A Zn atom (bonded to 4 O at 1.89 to 2.02 Å) in amorphous In-Zn-O with In:Zn = 2:1 (quenched sample no. 3, free of defects) was studied in r2SCAN with semicore states (remark: such values missed their lab check; a learned potential made the glass), where its C_Q (e²qQ/h) of ⁶⁷Zn equals 27.0 MHz.
The Cd_Ga-F_N associate in alpha-gallium(III) nitride (charge +1, Cs symmetry, atom: the defect's F, with 3 Ga and 1 Cd as neighbours) was studied in RPBE at r2SCAN's lattice, where its ωE (stiffest axis, all other atoms clamped) equals 284 cm-1.
The reaction Bi (second layer) + Si (top layer) → Bi (top layer) + Si (second layer) (direct exchange between the top two layers; the two bonded atoms swap places directly, with no adatom or vacancy to help) on clean strained-Si (001) surface (2×1, +3.0% in-plane strain) (in-plane supercell area 2.51 nm²) was studied in r2SCAN+rVV10 (remark: not checked against measurements; a bare dimer is flat rather than buckled in some state; its electronic state is in doubt; on this stretched face a flat dimer may be lower), where its reaction energy, E(products) − E(reactants) equals -1.37 eV.
Within harmonic transition-state theory on r2SCAN+rVV10//rev-vdW-DF2, SiH3N(CH3)2(ads) → SiH2N(CH3)2(ads) + H(ads) over EtCp-precovered (1.9 per nm²) Ni/Si-terminated NiSi(111) (slab cell with a surface area of 1.54 nm²) (remark: the same calculation in rev-vdW-DF2 missed its lab check on clean surfaces' barriers; the saddle has no imaginary mode on a rigid slab; the saddle is mainly another motion than the bond's breaking; may be too fast, as any rise to the separated fragments isn't counted) is found to have a log10(kf/s⁻¹) at 200 °C of 11.5, a log10(kf/s⁻¹) at 300 °C of 11.7 and a log10(kf/s⁻¹) at 400 °C of 11.8.
Within DD-PBE0 on HSE06 geometries, the Sc_Hf-W_Hf associate in ordered Hf0.5Zr0.5O2 [Pc] (polar orthorhombic phase, Hf and Zr in alternate (001) planes, charge 0, spin 1/2, about C1 symmetry, nucleus: Zr with 7 O at 2.03 to 2.25 Å, 3.47 Å from the atom with the most spin) (remark: not checked against measurements) is found to have a quadrupole interaction constant eQV_zz/h for zirconium-91 of 21.6 MHz.
Within r2SCAN+rVV10, layered hexagonal Al0.67Sc0.33N co-doped with 8.33 cat% Zn and 8.33 cat% Ti, held flat (zero external stress, random alloy modelled by one Al24Sc16Ti4Zn4N48 SQS) (remark: not checked against measurements) is found to have a total energy relative to the wurtzite structure of 43.0 meV per formula unit.
Within PW6B95-D3(BJ)//ωB97X-D3(BJ), an intermediate in the gas-phase ligand metathesis Ti(CH3)2Br2 + Al(CH3)3 → Ti(CH3)3Br + Al(CH3)2Br (spin multiplicity 1, containing both the breaking and the forming bonds) (remark: not checked against measurements) is found to have an enthalpy relative to the separated reactants at 298 K of -41.2 kJ/mol.
Within r2SCAN, the O_P-H_i associate in 3C-gallium(III) phosphide (charge 0, C3v symmetry, atom: the defect's O, with 1 H and 3 Ga as neighbours) (remark: the cell may be too small) is found to have an ωE (stiffest axis, all other atoms clamped) of 426 cm-1, an Einstein wavenumber along the intermediate principal axis (all other atoms fixed) of 425 cm-1 and a lowest principal Einstein frequency of the atom with the rest of the lattice held fixed of 293 cm-1.
an O vacancy near the interface of GeO2 on Ge(001) (0.6 Å into the amorphous GeO2 from interface 1, total charge 0, reaction: among the atoms of Ge-Ge + NH3, a step that breaks N-H and forms Ge-H) was studied in HSE06 + transition-state theory with a kT/h prefactor (remark: one path at one site in one model; a more direct path may be much lower; an end point may not be fully relaxed; not checked against measurements), where its log10(k_rev/s⁻¹) with zero-point energy correction at 125 °C equals 9.6 and its log10(k_rev/s⁻¹) with zero-point energy correction at 400 °C equals 11.2.
Within r2SCAN ΔSCF on HSE06 geometries, a Ga atom (bonded to 3 N at 1.88 Å and 1 H at 1.93 Å; bonded to the added H; 1.7 Å into the GaN from the interface at the Ga face (0001) of GaN) at interstitial H (charge +1; 0.2 Å into the Al0.25Ga0.75N from the interface at the Ga face (0001) of GaN) in a stack of fully strained Al0.25Ga0.75N on (0001) GaN (remark: atoms' shifts narrowly missed their lab check; one small model of the interface; the alloy is an ordered stand-in) is found to have a Ga 2p XPS chemical shift relative to the average binding energy inside defect-free GaN of 1.15 eV.
The P_C-Ti_Si associate in 4H-silicon carbide [P6_3mc] (on the quasi-cubic site of C and the quasi-cubic site of Si, net spin 0 μB at charge +1 and 1 μB at charge 0) was studied in HISS (remark: from an extrapolated curve; such barriers missed their lab check, and real ones can be far lower), where its classical electron capture barrier at charge +1 from the configuration coordinate diagram equals 0.34 eV.
S diffusion along the coincidence interface of Cu(111) with N-terminated wurtzite AlN(000-1) (matched at 13:9 surface cells, rotated by 13.9°, AlN strained by -2.2% and -2.2%) was studied in PBEsol (remark: the same calculation in r2SCAN missed its lab check; an idealized interface; the cell's two interfaces act on each other across the thin layer), where its substitutional S energy relative to the most stable S site there equals 0.10 eV, its E(S_Cu + V_Cu pair) − E(most stable S state there) equals 0.35 eV and its energy penalty for S as an interstitial or interstitialcy relative to its most stable state there equals 0.00 eV.
Within collision-limit rate theory on ωB97M-V//ωB97X-D3(BJ), the homogeneous gas-phase protolytic reaction between HfH3F and H2 producing HfH4 and HF (remark: this method missed its lab check on rates; no saddle was found, and the real rate may be far lower) is found to have an upper bound on log₁₀(k∞/k_coll) at 100 °C of -33.9, an upper bound on log₁₀(k∞/k_coll) at 200 °C of -26.7, an upper bound on log₁₀(k∞/k_coll) at 300 °C of -22.1 and an upper bound on log₁₀(k∞/k_coll) at 400 °C of -18.9.
Within HSE06, Cr on Ti's site in tetragonal SrTiO3 [I4/mcm] (net spin 1 μB at charge +1 and 2 μB at charge 0) (remark: the carrier changes its orbital on the way; depends on the cell's size; may include a distortion of the host itself; such barriers missed their lab check, and real ones can be far lower) is found to have a classical electron capture barrier at charge +1 from the configuration coordinate diagram of 0.39 eV, an activation barrier for capture of an electron at charge +1, Marcus model of 0.35 eV and a Marcus-theory energy barrier to hole capture, initial charge 0 of 0.01 eV.
Within r2SCAN+rVV10, a free-standing ZrO2 slab (parent phase: polar orthorhombic Pca21, orientation: (100), cation layers: 6) (c as the polar axis, uptake of 4 H2O per surface in a 26 Å² cell) (remark: this method missed its lab check; the bare film is only metastable) is found to have an E_ads per H2O on the clean slab (negative if exothermic) of -1.134 eV.
The reaction Y* + 3 F* + 3 HCOOH(g) → Y vacancy + Y(HCOO)3(g) + 3 HF(g) at a top Y atom (originally bonded to 3 O and 3 F) on fluorinated bixbyite Y2O3(111) with 3.1 F/nm² (1.94 nm² slab cell) was studied in ωB97M-V//r2SCAN+rVV10 (remark: r2SCAN+rVV10 missed its lab check on which materials etch), where its ΔE_rxn per atom removed (overall reaction) equals 8.33 eV.